We ran hybrid DFT (HSE06) on a vacancy of C in 3C-SiC (F-43m) (net spin 1 μB at charge +1 and 0 μB at charge 0) (remark: such values missed their lab check) and found that its structural relaxation energy of the q = +1 state from the atomic positions of the q = 0 state is 0.71 eV, its Huang–Rhys factor on the q = +1 potential energy surface, starting from the q = 0 structure is 17, its effective mode energy in charge state +1, one-dimensional +1/0 configuration coordinate is 37 meV, its structural relaxation energy of the q = 0 state from the atomic positions of the q = +1 state is 0.62 eV, its Huang–Rhys factor on the q = 0 potential energy surface, starting from the q = +1 structure is 14 and its effective mode energy in charge state 0, one-dimensional +1/0 configuration coordinate is 40 meV.

We ran HISS on the point defect Ni_Zr in monoclinic zirconium dioxide (μ_tot(q = +2) = 2 μB, μ_tot(q = +1) = 1 μB, q = +2 in a metastable atomic configuration) (remark: the same atoms are lower as another defect; a lower electronic state was found; such values missed their lab check) and found that its structural relaxation energy of the q = +2 state from the atomic positions of the q = +1 state is 1.13 eV, its Huang–Rhys factor on the q = +2 potential energy surface, starting from the q = +1 structure is 28, its effective mode energy in charge state +2, one-dimensional +2/+1 configuration coordinate is 35 meV, its structural relaxation energy of the q = +1 state from the atomic positions of the q = +2 state is 1.44 eV, its Huang–Rhys factor on the q = +1 potential energy surface, starting from the q = +2 structure is 35 and its effective mode energy in charge state +1, one-dimensional +2/+1 configuration coordinate is 37 meV.

We ran DFT (r2SCAN) on Mg on Hf's site next to interstitial H in monoclinic HfO2 (P21/c) (net spin 0 μB at charge +1 and 1 μB at charge 0) (remark: one charge is never the lowest (negative U); such values missed their lab check) and found that its structural relaxation energy of the q = 0 state from the atomic positions of the q = +1 state is 3.96 eV.

When the C_Si-V_O complex in α-quartz silicon dioxide (μ_tot(q = 0) = 0 μB, μ_tot(q = -1) = 1 μB, q = -1 in a metastable atomic configuration) is calculated with DD-r²SCAN (remark: from an extrapolated curve; such values missed their lab check), the structural relaxation energy of the q = -1 state from the atomic positions of the q = 0 state is 2.19 eV and the Huang–Rhys factor on the q = -1 potential energy surface, starting from the q = 0 structure is 76.